Calculated properties

r2SCAN run on Cs3 Na1 Np2 O9 (P-3m1, #164) finished: O 2p electron count per atom (filled states) = 4.6, occupied O 2p band centre relative to the VBM = -1.87 eV
r2SCAN run on Ba3 N8 O8 Si8 Sr1 (P1, #1) finished: N 2p electron count per atom (filled states) = 4.6, occupied N 2p band centre relative to the VBM = -3.52 eV
r2SCAN run on O3 Rb2 Te1 (C2/m, #12) finished: O 2p electron count per atom (filled states) = 5.1, occupied O 2p band centre relative to the VBM = -1.47 eV
r2SCAN+rVV10 run on As1 Rb1 Sr1 (P4/nmm, #129) finished: Rb 4p electron count per atom (filled states) = 6.0, occupied Rb 4p band centre relative to the VBM = -11.90 eV, As 4s electron count per atom (filled states) = 1.8, occupied As 4s band centre relative to the VBM = -8.65 eV, As 4p electron count per atom (filled states) = 4.9, occupied As 4p band centre relative to the VBM = -0.56 eV
r2SCAN+U run on Mo2 O13 P3 (P-1, #2) finished: Mo 4d electron count per atom (filled states) = 3.4, occupied Mo 4d band centre relative to the VBM = -5.07 eV, P 3p electron count per atom (filled states) = 1.0, occupied P 3p band centre relative to the VBM = -6.38 eV, O 2p electron count per atom (filled states) = 4.9, occupied O 2p band centre relative to the VBM = -3.97 eV
r2SCAN+U run on Br1 Cl2 Np1 (Cc, #9) finished: Np 6d electron count per atom (filled states) = 1.6, Np 5f electron count per atom (filled states) = 4.2, occupied Np 5f band centre relative to the VBM = -0.57 eV, Br 4p electron count per atom (filled states) = 5.3, occupied Br 4p band centre relative to the VBM = -2.60 eV, Cl 3p electron count per atom (filled states) = 5.4
r2SCAN run on Ag1 Cr1 Se2 (P6_3/mmc, #194) finished: Ag 4d electron count per atom (filled states) = 9.8, occupied Ag 4d band centre relative to the VBM = -4.04 eV, Cr 3d electron count per atom (filled states) = 4.7, occupied Cr 3d band centre relative to the VBM = -2.34 eV, Se 4p electron count per atom (filled states) = 4.7, occupied Se 4p band centre relative to the VBM = -3.10 eV
r2SCAN run on Ba2 O6 Se1 Sr1 (Fm-3m, #225) finished: Ba 5p electron count per atom (filled states) = 5.9, occupied Ba 5p band centre relative to the VBM = -10.99 eV, Se 4p electron count per atom (filled states) = 1.3, occupied Se 4p band centre relative to the VBM = -5.67 eV, O 2p electron count per atom (filled states) = 5.1, occupied O 2p band centre relative to the VBM = -1.96 eV
r2SCAN run on YPd7Te2 (I4/mmm) finished: Y 4d electron count per atom (filled states) = 1.9, centre of gravity of the occupied Y 4d states with respect to the Fermi energy = -3.01 eV, Pd 4d electron count per atom (filled states) = 9.3, centre of gravity of the occupied Pd 4d states with respect to the Fermi energy = -2.99 eV, Te 5s electron count per atom (filled states) = 1.7, centre of gravity of the occupied Te 5s states with respect to the Fermi energy = -12.83 eV
r2SCAN+rVV10 run on Ac3 Ge1 Se2 (Immm, #71) finished: Ac 6d electron count per atom (filled states) = 2.0, Ac 5f electron count per atom (filled states) = 0.3, centre of gravity of the occupied Ac 5f states with respect to the Fermi energy = -3.07 eV, Ge 4s electron count per atom (filled states) = 1.3, centre of gravity of the occupied Ge 4s states with respect to the Fermi energy = -7.76 eV, Ge 4p electron count per atom (filled states) = 3.1
r2SCAN+rVV10 run on C4H6LiN3O6 (P-1, #2) finished: H 1s electron count per atom (filled states) = 0.4, occupied H 1s band centre relative to the VBM = -6.65 eV
r2SCAN run on Co2 Ti3 V1 (P4/mmm, #123) finished: Ti 3d electron count per atom (filled states) = 3.0, centre of gravity of the occupied Ti 3d states with respect to the Fermi energy = -1.87 eV, V 3d electron count per atom (filled states) = 4.0, centre of gravity of the occupied V 3d states with respect to the Fermi energy = -1.21 eV, Co 3d electron count per atom (filled states) = 7.8, centre of gravity of the occupied Co 3d states with respect to the Fermi energy = -2.47 eV
r2SCAN+rVV10 run on UC10O2N2H10Cl4 (P-1, #2) finished: Cl 3p electron count per atom (filled states) = 5.5, occupied Cl 3p band centre relative to the VBM = -0.97 eV
r2SCAN+U run on Ag1 Ni1 O8 Tc2 (C2/m, #12) finished: Ag 4d electron count per atom (filled states) = 9.8, centre of gravity of the occupied Ag 4d states with respect to the Fermi energy = -3.25 eV, Ni 3d electron count per atom (filled states) = 8.2, centre of gravity of the occupied Ni 3d states with respect to the Fermi energy = -4.56 eV, Tc 4d electron count per atom (filled states) = 4.3, centre of gravity of the occupied Tc 4d states with respect to the Fermi energy = -7.18 eV
r2SCAN run on Mo5 N6 (P6_3/mcm, #193) finished: Mo 4d electron count per atom (filled states) = 4.3, centre of gravity of the occupied Mo 4d states with respect to the Fermi energy = -4.17 eV, N 2p electron count per atom (filled states) = 4.0, centre of gravity of the occupied N 2p states with respect to the Fermi energy = -5.35 eV
r2SCAN run on Ag1 B6 Ba7 O18 (P-1, #2) finished: O 2p electron count per atom (filled states) = 5.1, occupied O 2p band centre relative to the VBM = -2.52 eV
r2SCAN run on Am2 Ge1 Mo1 O8 (I-4, #82) finished: Ge 4p electron count per atom (filled states) = 1.0, occupied Ge 4p band centre relative to the VBM = -5.10 eV, Mo 4d electron count per atom (filled states) = 3.4, occupied Mo 4d band centre relative to the VBM = -6.49 eV, O 2p electron count per atom (filled states) = 4.8, occupied O 2p band centre relative to the VBM = -4.15 eV
r2SCAN run on Ge1 O8 W1 Y2 (I-4, #82) finished: Y 4d electron count per atom (filled states) = 1.1, occupied Y 4d band centre relative to the VBM = -3.00 eV, Ge 4s electron count per atom (filled states) = 0.6, occupied Ge 4s band centre relative to the VBM = -6.25 eV, Ge 4p electron count per atom (filled states) = 0.9, occupied Ge 4p band centre relative to the VBM = -3.36 eV
r2SCAN run on Ca8 Ir1 Mg2 (C2/m, #12) finished: Ir 5d electron count per atom (filled states) = 8.9, centre of gravity of the occupied Ir 5d states with respect to the Fermi energy = -1.97 eV
r2SCAN run on Fe1 Hf2 Zn1 (P4/mmm, #123) finished: Hf 5d electron count per atom (filled states) = 3.3, centre of gravity of the occupied Hf 5d states with respect to the Fermi energy = -2.05 eV, Fe 3d electron count per atom (filled states) = 6.9, centre of gravity of the occupied Fe 3d states with respect to the Fermi energy = -1.65 eV, Zn 3d electron count per atom (filled states) = 9.9, centre of gravity of the occupied Zn 3d states with respect to the Fermi energy = -7.43 eV
r2SCAN run on Au2 Ga2 Pt1 Sn2 (C2/m, #12) finished: Ga 4p electron count per atom (filled states) = 2.1, centre of gravity of the occupied Ga 4p states with respect to the Fermi energy = -3.60 eV, Sn 5s electron count per atom (filled states) = 1.6, centre of gravity of the occupied Sn 5s states with respect to the Fermi energy = -7.17 eV, Sn 5p electron count per atom (filled states) = 2.4, centre of gravity of the occupied Sn 5p states with respect to the Fermi energy = -3.71 eV
r2SCAN+U run on Ac2 Ce1 K3 O6 (C2/m, #12) finished: Ac 6d electron count per atom (filled states) = 1.1, occupied Ac 6d band centre relative to the VBM = -4.11 eV, Ac 5f electron count per atom (filled states) = 0.4, occupied Ac 5f band centre relative to the VBM = -3.54 eV, O 2p electron count per atom (filled states) = 4.9, occupied O 2p band centre relative to the VBM = -3.68 eV
r2SCAN run on In9 Sn1 Y2 (P4/mmm, #123) finished: Sn 5s electron count per atom (filled states) = 1.6, centre of gravity of the occupied Sn 5s states with respect to the Fermi energy = -6.37 eV, Sn 5p electron count per atom (filled states) = 2.2, centre of gravity of the occupied Sn 5p states with respect to the Fermi energy = -3.48 eV
r2SCAN+rVV10 run on C10H8IN3NiO (C2/m, #12) finished: Ni 3d electron count per atom (filled states) = 8.5, occupied Ni 3d band centre relative to the VBM = -1.35 eV, C 2p electron count per atom (filled states) = 2.6, occupied C 2p band centre relative to the VBM = -5.61 eV, O 2p electron count per atom (filled states) = 3.9, occupied O 2p band centre relative to the VBM = -6.52 eV